HSE06 run on monoclinic HfO2 in P21/c, In on Hf's site, charge 0, spin 1/2, about C1 symmetry, nucleus: O with 2 Hf at 2.07 to 2.11 Å, 1 O at 2.33 Å and 1 In at 2.49 Å, with the most spin (remark: a lower, rearranged state exists) finished: smallest-magnitude principal value of the ¹⁷O hyperfine tensor = 49.5 MHz, ¹⁷O HFC principal value Aii (second largest in magnitude) = 51.2 MHz, ¹⁷O principal hyperfine coupling constant (largest in magnitude) = -246 MHz, A_iso^core(¹⁷O) = 84.5 MHz
HSE06 run on alpha-quartz silicon(IV) oxide in P3_221, silicon vacancy defect, charge -1, spin 1/2, about C1 symmetry, nucleus: O with 2 Si at 1.61 Å, 2.5 Å from the atom with the most spin (remark: this charge is never the stable one) finished: smallest-magnitude principal value of the ¹⁷O hyperfine tensor = -11.2 MHz, ¹⁷O HFC principal value Aii (second largest in magnitude) = -11.4 MHz, ¹⁷O principal hyperfine coupling constant (largest in magnitude) = -34.7 MHz, A_iso^core(¹⁷O) = 5.88 MHz
HSE06 run on zircon-type hafnium(IV) silicate, oxygen vacancy defect, charge +1, spin 1/2, about Cs symmetry, nucleus: O with 1 Si at 1.66 Å and 2 Hf at 2.14 to 2.26 Å, 3.88 Å from the atom with the most spin (remark: this charge is never the stable one) finished: smallest-magnitude principal value of the ¹⁷O hyperfine tensor = -6.74 MHz, ¹⁷O HFC principal value Aii (second largest in magnitude) = -6.78 MHz, ¹⁷O principal hyperfine coupling constant (largest in magnitude) = -11.5 MHz, A_iso^core(¹⁷O) = 0.83 MHz
HSE06 run on disilicon dinitride oxide in Cmc2_1, nitrogen vacancy defect complexed with an oxygen-on-nitrogen antisite, charge +1, spin 1/2, about C1 symmetry, nucleus: O with 2 Si at 1.70 to 1.71 Å, part of the defect, 4.61 Å from the atom with the most spin (remark: this charge is never the stable one) finished: smallest-magnitude principal value of the ¹⁷O hyperfine tensor = -28.0 MHz, ¹⁷O HFC principal value Aii (second largest in magnitude) = -28.3 MHz, ¹⁷O principal hyperfine coupling constant (largest in magnitude) = -38.9 MHz, A_iso^core(¹⁷O) = 2.25 MHz
HSE06 run on C-type yttrium sesquioxide, substitutional nitrogen impurity at the oxygen site, charge +2, spin 1/2, about C1 symmetry, nucleus: O with 4 Y at 2.19 to 2.35 Å, 4.61 Å from the atom with the most spin finished: smallest-magnitude principal value of the ¹⁷O hyperfine tensor = -1.06 MHz, ¹⁷O HFC principal value Aii (second largest in magnitude) = -1.10 MHz, ¹⁷O principal hyperfine coupling constant (largest in magnitude) = -4.58 MHz, A_iso^core(¹⁷O) = 0.93 MHz
HSE06 run on sapphire (aluminum(III) oxide), oxygen vacancy defect complexed with a substitutional carbon impurity at the aluminum site, charge 0, spin 1/2, about C1 symmetry, nucleus: O with 1 C at 1.47 Å and 3 Al at 1.94 to 2.13 Å, 1.47 Å from the atom with the most spin (remark: this charge is never the stable one) finished: smallest-magnitude principal value of the ¹⁷O hyperfine tensor = -0.64 MHz, ¹⁷O HFC principal value Aii (second largest in magnitude) = -2.08 MHz, ¹⁷O principal hyperfine coupling constant (largest in magnitude) = -25.7 MHz, A_iso^core(¹⁷O) = 4.29 MHz
HSE06 run on tetragonal strontium titanium trioxide in I4/mcm, strontium–oxygen divacancy, charge +1, spin 1/2, on the O site with 4 Sr and 2 Ti at a mean 2.49 Å, about C1 symmetry, nucleus: O with 2 Ti at 1.86 to 1.95 Å and 3 Sr at 2.76 to 2.84 Å, 2.68 Å from the atom with the most spin (remark: this charge is never the stable one; some of the distortion may be the host's own) finished: smallest-magnitude principal value of the ¹⁷O hyperfine tensor = 0.41 MHz, ¹⁷O HFC principal value Aii (second largest in magnitude) = 1.21 MHz, ¹⁷O principal hyperfine coupling constant (largest in magnitude) = -6.87 MHz, A_iso^core(¹⁷O) = 1.91 MHz
HSE06 run on ordered Hf0.5Zr0.5O2 in Pc, hydrogen at an interstitial site complexed with hydrogen at an interstitial site, polar orthorhombic phase, Hf and Zr in alternate (001) planes, charge -1, spin 1/2, about C1 symmetry, nucleus: O with 2 Zr at 2.05 to 2.18 Å, 1 Hf at 2.10 Å and 1 H at 2.25 Å, 2.18 Å from the atom with the most spin (remark: this charge is never the stable one) finished: smallest-magnitude principal value of the ¹⁷O hyperfine tensor = -1.55 MHz, ¹⁷O HFC principal value Aii (second largest in magnitude) = -1.89 MHz, ¹⁷O principal hyperfine coupling constant (largest in magnitude) = -16.2 MHz, A_iso^core(¹⁷O) = 3.12 MHz
HSE06 run on hexagonal La2O3 in P-3m1, C on La's site, charge +3, spin 1, about C1 symmetry, nucleus: O with 1 C at 1.28 Å and 3 La at 2.67 to 3.18 Å, 3.13 Å from the atom with the most spin (remark: a lower, rearranged state exists; not fully relaxed) finished: smallest-magnitude principal value of the ¹⁷O hyperfine tensor = -3.14 MHz, ¹⁷O HFC principal value Aii (second largest in magnitude) = -5.89 MHz, ¹⁷O principal hyperfine coupling constant (largest in magnitude) = -14.7 MHz, A_iso^core(¹⁷O) = 3.62 MHz
HSE06 run on wurtzite zinc monoxide, substitutional silver impurity at the zinc site, charge +1, spin 1, about Cs symmetry, nucleus: O with 3 Zn at 2.02 Å and 1 Ag at 2.13 Å, 2.13 Å from the atom with the most spin, mean of 2 alike finished: smallest-magnitude principal value of the ¹⁷O hyperfine tensor = 4.09 MHz, ¹⁷O HFC principal value Aii (second largest in magnitude) = 7.03 MHz, ¹⁷O principal hyperfine coupling constant (largest in magnitude) = -89.4 MHz, A_iso^core(¹⁷O) = 28.6 MHz
HSE06 run on anatase titanium(IV) oxide in I4_1/amd, substitutional iron impurity at the titanium site, charge 0, spin 2, about D2d symmetry, nucleus: O with 3 Ti at 1.93 to 1.98 Å, 3.85 Å from the atom with the most spin, mean of 8 alike finished: smallest-magnitude principal value of the ¹⁷O hyperfine tensor = 0.09 MHz, ¹⁷O HFC principal value Aii (second largest in magnitude) = 0.15 MHz, ¹⁷O principal hyperfine coupling constant (largest in magnitude) = -0.53 MHz, A_iso^core(¹⁷O) = 0.05 MHz
HSE06 run on monoclinic ZrO2 in P21/c, interstitial H next to interstitial O, charge 0, spin 1/2, about C1 symmetry, nucleus: O with 1 H at 0.97 Å and 3 Zr at 2.28 to 2.40 Å, part of the defect, 2.04 Å from the atom with the most spin (remark: this charge is never the stable one) finished: smallest-magnitude principal value of the ¹⁷O hyperfine tensor = -34.4 MHz, ¹⁷O HFC principal value Aii (second largest in magnitude) = -35.9 MHz, ¹⁷O principal hyperfine coupling constant (largest in magnitude) = -164 MHz, A_iso^core(¹⁷O) = 36.0 MHz
HSE06 run on bixbyite In2O3 in Ia-3, Sn on In's site next to a vacancy of In, charge -1, spin 1/2, on the In site with 6 O at a mean 2.18 Å and the In site with 6 O at a mean 2.19 Å, about C1 symmetry, nucleus: O with 3 In at 2.10 to 2.13 Å, 3.04 Å from the atom with the most spin (remark: this charge is never the stable one) finished: smallest-magnitude principal value of the ¹⁷O hyperfine tensor = -2.90 MHz, ¹⁷O HFC principal value Aii (second largest in magnitude) = -2.94 MHz, ¹⁷O principal hyperfine coupling constant (largest in magnitude) = -23.1 MHz, A_iso^core(¹⁷O) = 5.69 MHz
HSE06 run on rutile tin(IV) oxide in P4_2/mnm, hydrogen at an interstitial site complexed with a tin vacancy defect, charge -2, spin 1/2, about C1 symmetry, nucleus: O with 2 Sn at 2.07 to 2.10 Å, with the most spin finished: smallest-magnitude principal value of the ¹⁷O hyperfine tensor = 81.6 MHz, ¹⁷O HFC principal value Aii (second largest in magnitude) = 85.7 MHz, ¹⁷O principal hyperfine coupling constant (largest in magnitude) = -317 MHz, A_iso^core(¹⁷O) = 114 MHz
HSE06 run on beta-gallium sesquioxide in C2/m, native oxygen interstitial, charge +1, spin 1/2, about C1 symmetry, nucleus: O with 3 Ga at 1.84 to 1.94 Å, 2.54 Å from the atom with the most spin finished: smallest-magnitude principal value of the ¹⁷O hyperfine tensor = -3.33 MHz, ¹⁷O HFC principal value Aii (second largest in magnitude) = -3.66 MHz, ¹⁷O principal hyperfine coupling constant (largest in magnitude) = -18.9 MHz, A_iso^core(¹⁷O) = 3.95 MHz
HSE06 run on indium gallium zinc oxide in P2/m, native oxygen interstitial complexed with a substitutional hafnium impurity at the indium site, Ga and Zn ordered in rows, charge +2, spin 1/2, on the In site with 6 O at a mean 2.19 Å, about Cs symmetry, nucleus: O with 1 Zn at 2.03 Å, 1 Hf at 2.17 Å and 2 In at 2.17 to 2.19 Å, 2.67 Å from the atom with the most spin, mean of 2 alike finished: smallest-magnitude principal value of the ¹⁷O hyperfine tensor = -1.19 MHz, ¹⁷O HFC principal value Aii (second largest in magnitude) = -1.19 MHz, ¹⁷O principal hyperfine coupling constant (largest in magnitude) = -10.2 MHz, A_iso^core(¹⁷O) = 2.31 MHz
HSE06 run on alpha-quartz GeO2 in P3121, F on O's site, charge 0, spin 1/2, about C1 symmetry, nucleus: O with 2 Ge at 1.73 to 1.76 Å, 3.42 Å from the atom with the most spin (remark: this charge is never the stable one) finished: smallest-magnitude principal value of the ¹⁷O hyperfine tensor = -14.8 MHz, ¹⁷O HFC principal value Aii (second largest in magnitude) = -15.1 MHz, ¹⁷O principal hyperfine coupling constant (largest in magnitude) = -17.5 MHz, A_iso^core(¹⁷O) = 0.08 MHz